First-principles data

HSE06-D3(BJ) on r²SCAN+rVV10 geometries run on 180°-twisted heterobilayer of PtSe₂ atop HfSe₂ with the stacking sequence AbC BaC, stacking notation starts at the bottom, capitals mark anions, common in-plane lattice imposed on the layers (remark: not checked against measurements; sensitive to the layer spacing, which this method didn't relax) finished: E_tot − E_tot(AbC AcB stacking) = 18.62 meV per unit cell
PBEsol ΔSCF on r²SCAN geometries run on HfZrO4 (Pc), Al on Zr's site next to C on O's site, polar orthorhombic phase, Hf and Zr in alternate (001) planes, charge +3, on the O site with 2 Zr at 2.04 to 2.16 Å and 1 Hf at 2.13 Å, atom: Al with 5 O at 1.80 to 2.33 Å, 1 C at 1.96 Å, 1 Hf at 2.89 Å and 1 Zr at 2.89 Å, part of the defect (remark: such values missed their lab check, which had only other elements) finished: Al 2p core-level binding energy shift relative to substitutional Al on the Hf site in charge state -1 = -0.35 eV
RPBE on r²SCAN geometries run on substitutional Si on the Cu site in amorphous Cu₅₀Ta₅₀, site average (remark: not checked against measurements; a learned potential made the glass; only 2 sites gave a value; sites were chosen for an easy hop of the host's atom) finished: defect-pair binding energy with a neighbouring V_Cu (positive: attractive, negative: repulsive) = 0.22 eV, vacancy exchange barrier with a neighboring Cu vacancy = 0.77 eV
ωB97M-V/SMD//B3LYP-D4 with no outer waters run on aqueous conversion of [Ge(C6H6O7)(OH)2(H2O)] (trigonal bipyramidal, singlet, ligand bound by 1 alcohol O and 1 carboxyl O, protonated at carboxyl O ×2) to [Ge(C6H7O7)(OH)3] (tetrahedral, singlet, ligand bound by 1 alcohol O, protonated at carboxyl O ×3), balanced by liquid water; ligand, in any protonation state: citrate (remark: not checked against measurements) finished: Gibbs energy change under standard-state conditions at 25 °C = 2.0 kJ/mol
HSE06 on r²SCAN+rVV10 geometries run on wurtzite AlN with 4.17% Dy on the cation sublattice, fully relaxed, one Al₄₆Dy₂N₄₈ SQS, uniform switching through the layered hexagonal (P6_3/mmc) structure (remark: 4f levels left out) finished: computed energy gap (at the transition state) = 4.4 eV
rev-vdW-DF2 run on SiF2I2 adsorbed on Si-terminated Mo5Si3(110) (remark: this method missed its lab check) finished: energy of adsorption (negative = exothermic) = -0.58 eV, energy of formation from HF(g), SiH₄(g), HI(g) and H₂(g) = -4.34 eV
RPBE//r²SCAN+rVV10 run on initially bare Al(100), after adsorbing 25.1 F per nm², removal of one surface atom as AlF3(g), 1.27 nm² cell (remark: not checked against measurements; a rebuilt layer, which a real surface needn't reach; an upper bound) finished: ΔE_removal at the most favorable site found, with any ligands drawn from the surface = 3.30 eV
RPBE ΔSCF on r²SCAN+rVV10 geometries run on bare Co(0001), C atom (in C8H10O2Ru; bonded to 2 H, C and Ru; one of 2 alike) of the adsorbed product of the step Ru(dmbd)(CO)3 → Ru(dmbd)(CO)2* + CO* (dmbd = 2,3-dimethylbutadiene), coverage 1.19 per nm² (remark: its lab check passed, but had no case like this; the product may have lower forms) finished: BE(C 1s) relative to the Fermi edge with single-line experimental calibration = 283.48 eV